Simulation summary

extra O atom at an interstitial site near the amorphous HfO2/amorphous InGaZn4O7 interface, 2.8 Å into the amorphous InGaZn4O7 from interface 1, bonded to 1 In + 1 O + 1 Zn at charge +1, bonded to 1 Ga + 3 Zn at charge -2
functional: HISS
remark: one site in one model; a metastable level in HSE06; the defect moves or rebonds away from this site; its depth differs with its charge; the same calculation in HSE06 missed its lab check
transition level above valence band of amorphous InGaZn4O7 (-1/-2): 2.29 eV

V_O with 2 added H near the a-Al2O3/a-InGaZn4O7 interface, 0.2 Å into the amorphous Al2O3 from interface 1
functional: HISS
remark: one site in one model; one charge is only metastable; its depth differs with its charge; the same calculation in HSE06 missed its lab check
transition level above valence band of amorphous InGaZn4O7 (+2/+1): 6.12 eV
transition level above valence band of amorphous InGaZn4O7 (+2/0): 3.49 eV